DFT results

[r2SCAN] SrHfO3 in Cmcm, uniaxial strain ε = -2% along [100]: hole mass (harmonic mean over directions) = 2.379 m_e, energy relative to the unstrained cell = 2.107 meV/atom, uniaxial stress, positive in tension = -1.657 GPa